Simulation summary

| compound | space group | functional | result | measured |
|---|---|---|---|---|
| C<sub>30</sub>H<sub>20</sub>Cd<sub>3</sub>N<sub>14</sub>S<sub>12</sub> | P-1 | r2SCAN+rVV10 | single-crystal elastic constant C11 27.4 GPa; single-crystal elastic constant C12 9.7 GPa; single-crystal elastic constant C13 9.0 GPa; single-crystal elastic constant C22 22.9 GPa; single-crystal elastic constant C23 9.5 GPa; single-crystal elastic constant C33 18.4 GPa | - |
| AgCa<sub>2</sub>Sr | Cmcm | r²SCAN | single-crystal elastic constant C44 3.5 GPa; single-crystal elastic constant C55 15.7 GPa; single-crystal elastic constant C66 13.6 GPa | - |
| Fe<sub>6</sub>NbP<sub>4</sub> | P-6m2 | r²SCAN | formation energy from the elements -0.4 eV per atom | - |
| Ca<sub>2</sub>O<sub>4</sub>Si | C2 | r2SCAN shifted to the HSE06 gap | refractive index at 589 nm for light polarized at 26° to a 1.72; n<sub>b</sub>(589 nm) 1.73; n at 589 nm along the indicatrix axis 30° from the crystallographic c axis 1.74 | Ca2O4Si (phase not stated): refractive index = 1.724 (at 589 nm, in the basal plane, uniaxial positive form) |
| Ba<sub>3</sub>Ga<sub>3</sub>Si<sub>2</sub> | Cmcm | r²SCAN | imaginary part of the interband dielectric function at 0.5 eV 21; imaginary part of the interband dielectric function at 0.75 eV 22; imaginary part of the interband dielectric function at 1 eV 22; imaginary part of the interband dielectric function at 1.25 eV 16; imaginary part of the interband dielectric function at 1.5 eV 15; imaginary part of the interband dielectric function at 2 eV 14 | - |
| Ag<sub>5</sub>In<sub>2</sub> | Cccm | r²SCAN | real part of the dielectric function at 633 nm -17; Im(ε) at 633 nm 12 | - |
| Hg<sub>2</sub>In<sub>3</sub>NiY<sub>3</sub> | P-62m | r²SCAN | wavelength of the reflectance dip 500 nm; reflectance at the dip minimum 44 % | - |
| AuMg<sub>4</sub>Y | P-62m | r²SCAN | mean atomic volume 22 Å^3/atom | - |
| Nb<sub>4</sub>RhTi<sub>4</sub> | I4/mmm | r²SCAN | mean Bader atomic volume of titanium 12.3 Å³; mean Bader atomic volume of niobium 19.9 Å³; mean Bader atomic volume of rhodium 22.6 Å³ | - |
| KMnPuCl6 | P-31c | r2SCAN+U | magnitude of m<sub>s</sub>(Mn) with SOC 4.51 μB; magnitude of m<sub>s</sub>(Pu) with SOC 4.56 μB | - |
| Ba<sub>2</sub>CaCuF<sub>14</sub>Mn<sub>2</sub> | C2/c | r2SCAN+U | single-crystal elastic constant C11 90.1 GPa; single-crystal elastic constant C12 45.9 GPa; single-crystal elastic constant C13 32.6 GPa; single-crystal elastic constant C22 97.3 GPa; single-crystal elastic constant C23 40.8 GPa; single-crystal elastic constant C33 111 GPa | - |
| AlPd<sub>4</sub>Si | Pnma | r²SCAN | mean atomic volume 15 Å^3/atom | - |
| C26H22Bi2Br6S4 | P-1 | r2SCAN+rVV10 | EFG V<sub>zz</sub> (Bi) -13.4 ×10²¹ V/m²; bismuth electric field gradient (EFG) asymmetry parameter 0.14; absolute value of the nuclear quadrupole coupling constant of bismuth 137 MHz; highest pure quadrupole resonance frequency of bismuth 22.8 MHz | - |
| O<sub>6</sub>PaSiV | P312 | r2SCAN shifted to the HSE06 gap | direct absorption onset at α = 1 μm⁻¹ 2.91 eV; calculated absorption onset relative to the band gap 0.15 eV; direct absorption onset at α = 10 μm⁻¹ 3.51 eV; α<sub>dir</sub>(589 nm) 0.00 per μm; limiting efficiency of a 0.5-micrometre-thick solar cell based on the direct absorption spectrum 5.6 % | - |
| F<sub>6</sub>NaRhZn | P-31c | r²SCAN | DOS effective mass m<sub>d</sub>* of the conduction band 32 m₀; N<sub>C</sub> (300 K) 4.6e+21 cm⁻³; energy offset of the second conduction band from the first 0.00 eV; valence-band hole effective mass 34 m₀; valence band DOS mass 38 m₀; 300 K effective density of valence-band states N<sub>V</sub> 5.9e+21 cm⁻³ | - |
| NiSi<sub>3</sub>Y<sub>2</sub> | Fmmm | r²SCAN | imaginary part of the interband dielectric function at 0.5 eV 31; imaginary part of the interband dielectric function at 0.75 eV 21; imaginary part of the interband dielectric function at 1 eV 13; imaginary part of the interband dielectric function at 1.25 eV 14; imaginary part of the interband dielectric function at 1.5 eV 16; imaginary part of the interband dielectric function at 2 eV 18 | - |
| Br<sub>2</sub>Cd<sub>3</sub>O<sub>6</sub>Te<sub>2</sub> | C2/m | r2SCAN+rVV10 shifted to the HSE06 gap | n<sub>b</sub>(589 nm) 2.03; refractive index at 589 nm nearly normal to the ab plane 2.04; refractive index at 589 nm for light polarized at 5° to a 2.12 | - |
| Ba<sub>4</sub>OP<sub>2</sub> | Cmce | r2SCAN + spin-orbit coupling | bandgap (r2SCAN, SOC included) 1.24 eV | - |
| Rh<sub>5</sub>Sn<sub>2</sub>Y | Immm | r²SCAN | occupation n_5p per Sn atom 2.4; occupied Sn 5p band centre relative to E<sub>F</sub> -3.60 eV | - |
| Ti3SeBr7 | P3 | r2SCAN+U+rVV10 | hole effective mass in the ab plane 5.8 m₀; hole effective mass along [001] 9.2 m₀ | - |
| C<sub>23</sub>H<sub>12</sub>OS<sub>2</sub> | C2 | r2SCAN+rVV10 | calculated E<sub>gap</sub> 0.8 eV | - |
| AlBr<sub>6</sub>K | P1 | r2SCAN+rVV10 | mean atomic volume 34 Å^3/atom | - |
| InSb<sub>2</sub>Te<sub>4</sub> | Cmcm | r2SCAN+rVV10 | ratio of absorption cross-section to particle volume for a small sphere suspended in water at wavelengths of 400 to 700 nm 9.9 μm²/μm³; ratio of absorption cross-section to particle volume for a small sphere suspended in water at wavelengths of 700 to 1350 nm 2.9 μm²/μm³ | - |
| CdF<sub>5</sub>K<sub>2</sub>Rb | Immm | r2SCAN shifted to the HSE06 gap | direct absorption onset at α = 1 μm⁻¹ 7.15 eV; calculated absorption onset relative to the band gap 0.93 eV; direct absorption onset at α = 10 μm⁻¹ 7.82 eV; α<sub>dir</sub>(589 nm) 0.00 per μm; limiting efficiency of a 0.5-micrometre-thick solar cell based on the direct absorption spectrum 0.0 % | - |